Relaxed structures from a DFT study of Hf on Al's site next to interstitial H in AlN (P63mc)

They can include metastable forms, forms that only their symmetry keeps from distorting, and reference structures, such as a clean host or a free molecule. Many lattices were held, and may come from another functional. Learned potentials proposed many of the starting structures, and made any amorphous part.

A supercell with the defect (35 Al, 1 H, 1 Hf and 36 N atoms, charge -1, net moment 1 μB), relaxed in r2SCAN:
73
Lattice="-7.7678 -2.6908 -4.9789 7.7678 2.6908 -4.9789 4.6607 -8.0725 4.9789" pbc="T T T"
N -1.561 -0.885 -8.064
N 1.524 -0.888 -8.08
Al -0.015 -1.785 -7.477
N 1.371 -4.52 -5.685
N 3.027 -1.651 -5.662
N -1.593 -4.47 -5.568
N -3.129 -1.771 -5.564
N -0.028 -1.774 -5.578
N 4.662 0.849 -5.548
Al 4.606 -6.299 -4.961
Hf 3.214 -3.689 -5.003
Al -3.123 -3.565 -4.982
Al -0.046 -3.572 -5.004
Al 4.661 -1.003 -4.955
Al -1.576 -0.89 -4.982
Al 1.521 -0.857 -4.987
Al 6.202 1.755 -4.989
Al 1.632 -6.241 -4.949
H 4.684 -2.712 -4.388
N -1.524 -6.263 -3.123
N 7.78 -6.29 -3.064
N -3.102 -3.587 -3.098
N 0.024 -3.583 -3.11
N -1.557 -0.919 -3.092
N 1.556 -0.895 -3.08
N 7.738 -0.876 -3.115
N -4.657 -6.285 -3.046
N 1.538 -6.291 -3.034
N 4.68 -6.28 -3.043
N 6.265 -3.604 -3.012
N 4.655 -0.859 -3.032
N 3.102 -3.585 -2.903
Al -3.052 -7.209 -2.598
Al 9.273 -1.808 -2.552
Al -0.014 -7.174 -2.463
Al 3.108 -7.166 -2.488
Al 6.226 -7.179 -2.479
Al -4.68 -4.45 -2.533
Al -1.537 -4.477 -2.525
Al 7.809 -4.5 -2.454
Al -3.103 -1.814 -2.464
Al 0.004 -1.798 -2.503
Al 6.205 -1.787 -2.479
Al 4.652 0.922 -2.481
Al 1.542 -4.506 -2.448
Al 4.694 -4.492 -2.427
Al 3.111 -1.764 -2.443
N -2.903 -7.31 -0.757
N -1.479 -4.44 -0.664
N -1.564 -9.877 -0.577
N -0.007 -7.157 -0.565
N 3.105 -7.174 -0.594
N 6.21 -7.148 -0.588
N 10.874 -4.561 -0.628
N 7.819 -4.501 -0.564
N 0.008 -1.79 -0.61
N 1.563 -4.485 -0.549
N 4.681 -4.48 -0.539
N 3.093 -1.78 -0.549
Al -0.028 -8.949 0.012
Al 1.548 -6.289 -0.002
Al 4.659 -6.287 -0.014
Al 7.786 -6.291 0.013
Al -1.584 -6.212 0.03
Al 0.008 -3.568 -0.022
Al 3.116 -3.581 0.003
Al 6.266 -3.581 -0.023
Al 1.534 -0.885 -0.002
N 1.571 -6.297 1.882
N 4.659 -6.317 1.861
N 7.753 -6.274 1.916
Al 3.112 -7.2 2.476
Al 6.207 -7.176 2.506

A supercell with the defect (35 Al, 1 H, 1 Hf and 36 N atoms, charge -1, net moment 1 μB), relaxed in HSE06:
73
Lattice="-7.7678 -2.6908 -4.9789 7.7678 2.6908 -4.9789 4.6607 -8.0725 4.9789" pbc="T T T"
N -1.56 -0.884 -8.064
N 1.525 -0.888 -8.08
Al -0.015 -1.785 -7.477
N 1.375 -4.519 -5.683
N 3.028 -1.654 -5.661
N -1.593 -4.471 -5.57
N -3.129 -1.771 -5.563
N -0.028 -1.774 -5.578
N 4.662 0.851 -5.548
Al 4.61 -6.302 -4.961
Hf 3.216 -3.688 -5.001
Al -3.123 -3.565 -4.983
Al -0.046 -3.573 -5.005
Al 4.66 -0.999 -4.955
Al -1.576 -0.889 -4.982
Al 1.521 -0.857 -4.988
Al 6.202 1.757 -4.989
Al 1.629 -6.241 -4.949
H 4.681 -2.714 -4.37
N -1.525 -6.263 -3.124
N 7.78 -6.29 -3.064
N -3.102 -3.587 -3.098
N 0.023 -3.584 -3.109
N -1.557 -0.919 -3.091
N 1.556 -0.895 -3.08
N 7.738 -0.876 -3.115
N -4.656 -6.285 -3.047
N 1.537 -6.291 -3.035
N 4.682 -6.281 -3.044
N 6.267 -3.605 -3.013
N 4.656 -0.857 -3.032
N 3.101 -3.584 -2.905
Al -3.052 -7.209 -2.597
Al 9.273 -1.807 -2.552
Al -0.015 -7.174 -2.464
Al 3.108 -7.165 -2.49
Al 6.227 -7.179 -2.479
Al -4.68 -4.45 -2.533
Al -1.538 -4.478 -2.524
Al 7.81 -4.5 -2.454
Al -3.103 -1.814 -2.465
Al 0.004 -1.798 -2.504
Al 6.204 -1.788 -2.482
Al 4.653 0.924 -2.481
Al 1.542 -4.506 -2.449
Al 4.694 -4.491 -2.43
Al 3.112 -1.764 -2.445
N -2.907 -7.308 -0.753
N -1.483 -4.442 -0.662
N -1.562 -9.878 -0.577
N -0.007 -7.158 -0.565
N 3.105 -7.174 -0.595
N 6.209 -7.148 -0.588
N 10.875 -4.557 -0.625
N 7.817 -4.501 -0.564
N 0.008 -1.79 -0.61
N 1.562 -4.485 -0.549
N 4.68 -4.48 -0.54
N 3.094 -1.781 -0.549
Al -0.027 -8.949 0.012
Al 1.548 -6.289 -0.003
Al 4.659 -6.287 -0.015
Al 7.786 -6.291 0.013
Al -1.582 -6.214 0.03
Al 0.007 -3.568 -0.022
Al 3.115 -3.581 0.002
Al 6.266 -3.581 -0.024
Al 1.535 -0.886 -0.003
N 1.572 -6.297 1.882
N 4.66 -6.317 1.861
N 7.753 -6.274 1.916
Al 3.112 -7.199 2.477
Al 6.207 -7.176 2.505

A supercell with the defect (35 Al, 1 H, 1 Hf and 36 N atoms, charge -1, net moment 1 μB), relaxed in PBEsol:
73
Lattice="-7.7678 -2.6908 -4.9789 7.7678 2.6908 -4.9789 4.6607 -8.0725 4.9789" pbc="T T T"
N -1.56 -0.884 -8.064
N 1.525 -0.888 -8.078
Al -0.014 -1.786 -7.476
N 1.381 -4.528 -5.683
N 3.03 -1.648 -5.656
N -1.59 -4.47 -5.569
N -3.129 -1.769 -5.562
N -0.025 -1.775 -5.576
N 4.663 0.85 -5.545
Al 4.618 -6.307 -4.955
Hf 3.214 -3.677 -5.032
Al -3.121 -3.564 -4.984
Al -0.041 -3.573 -5.004
Al 4.664 -0.995 -4.952
Al -1.575 -0.889 -4.981
Al 1.52 -0.856 -4.981
Al 6.203 1.759 -4.988
Al 1.617 -6.25 -4.946
H 4.681 -2.714 -4.357
N -1.524 -6.263 -3.126
N 7.781 -6.292 -3.063
N -3.101 -3.586 -3.097
N 0.024 -3.584 -3.109
N -1.556 -0.918 -3.089
N 1.556 -0.894 -3.076
N 7.738 -0.876 -3.115
N -4.658 -6.284 -3.041
N 1.538 -6.293 -3.035
N 4.68 -6.283 -3.043
N 6.267 -3.606 -3.01
N 4.657 -0.856 -3.031
N 3.1 -3.584 -2.918
Al -3.052 -7.208 -2.603
Al 9.272 -1.81 -2.557
Al -0.017 -7.174 -2.462
Al 3.108 -7.167 -2.489
Al 6.227 -7.18 -2.476
Al -1.538 -4.479 -2.526
Al 1.546 -4.505 -2.456
Al 7.811 -4.503 -2.454
Al -4.677 -4.448 -2.534
Al -3.102 -1.813 -2.463
Al 0.004 -1.798 -2.503
Al 3.113 -1.768 -2.451
Al 6.205 -1.789 -2.482
Al 4.653 0.925 -2.48
Al 4.688 -4.489 -2.439
N -2.912 -7.315 -0.755
N -1.483 -4.441 -0.663
N -1.561 -9.877 -0.576
N -0.013 -7.155 -0.563
N 3.103 -7.174 -0.595
N 6.209 -7.147 -0.586
N 1.564 -4.484 -0.55
N 7.818 -4.505 -0.563
N 10.873 -4.548 -0.619
N 0.008 -1.787 -0.609
N 4.678 -4.478 -0.542
N 3.095 -1.781 -0.55
Al -0.027 -8.948 0.013
Al 1.547 -6.289 -0.006
Al 4.657 -6.285 -0.018
Al 7.785 -6.295 0.015
Al -1.587 -6.213 0.033
Al 0.009 -3.567 -0.024
Al 3.116 -3.579 0.002
Al 6.265 -3.582 -0.029
Al 1.536 -0.887 -0.003
N 1.572 -6.3 1.881
N 4.659 -6.318 1.86
N 7.752 -6.274 1.918
Al 3.112 -7.198 2.479
Al 6.207 -7.176 2.506

A supercell with the defect (35 Al, 1 H, 1 Hf and 36 N atoms, charge -1, net moment 1 μB), relaxed in RPBE:
73
Lattice="-7.7678 -2.6908 -4.9789 7.7678 2.6908 -4.9789 4.6607 -8.0725 4.9789" pbc="T T T"
N -1.56 -0.883 -8.064
N 1.523 -0.888 -8.079
Al -0.015 -1.785 -7.476
N 1.37 -4.526 -5.687
N 3.028 -1.649 -5.661
N -1.594 -4.47 -5.569
N -3.131 -1.768 -5.562
N -0.027 -1.774 -5.577
N 4.662 0.846 -5.545
Al 4.609 -6.303 -4.957
Hf 3.211 -3.685 -5.015
Al -3.123 -3.562 -4.984
Al -0.046 -3.572 -5.005
Al 4.663 -0.999 -4.953
Al -1.576 -0.889 -4.982
Al 1.519 -0.855 -4.984
Al 6.203 1.755 -4.989
Al 1.629 -6.245 -4.945
H 4.684 -2.713 -4.362
N -1.523 -6.262 -3.127
N 7.782 -6.292 -3.063
N -3.101 -3.587 -3.098
N 0.025 -3.584 -3.11
N -1.557 -0.92 -3.091
N 1.556 -0.895 -3.079
N 7.736 -0.875 -3.116
N -4.658 -6.284 -3.045
N 1.535 -6.294 -3.032
N 4.683 -6.281 -3.042
N 6.27 -3.606 -3.009
N 4.656 -0.854 -3.03
N 3.099 -3.583 -2.903
Al -3.052 -7.208 -2.606
Al 9.272 -1.809 -2.56
Al -0.018 -7.175 -2.461
Al 3.109 -7.165 -2.491
Al 6.229 -7.18 -2.477
Al -1.538 -4.478 -2.528
Al 1.541 -4.507 -2.45
Al 7.814 -4.503 -2.452
Al -4.679 -4.45 -2.537
Al -3.102 -1.815 -2.462
Al 0.004 -1.798 -2.504
Al 6.204 -1.788 -2.482
Al 4.652 0.927 -2.48
Al 4.693 -4.49 -2.434
Al 3.113 -1.763 -2.446
N -2.902 -7.312 -0.76
N -1.482 -4.441 -0.665
N -1.564 -9.876 -0.575
N -0.011 -7.156 -0.562
N 3.105 -7.174 -0.596
N 6.211 -7.146 -0.586
N 10.874 -4.558 -0.624
N 7.822 -4.503 -0.561
N 0.008 -1.789 -0.611
N 1.563 -4.486 -0.547
N 4.681 -4.479 -0.539
N 3.093 -1.779 -0.548
Al -0.029 -8.948 0.013
Al 1.548 -6.291 -0.005
Al 4.658 -6.286 -0.018
Al 7.786 -6.294 0.015
Al -1.583 -6.212 0.034
Al 0.008 -3.567 -0.024
Al 3.116 -3.579 0
Al 6.269 -3.581 -0.029
Al 1.534 -0.885 -0.003
N 1.573 -6.3 1.88
N 4.658 -6.319 1.86
N 7.751 -6.273 1.918
Al 3.113 -7.2 2.477
Al 6.205 -7.175 2.507
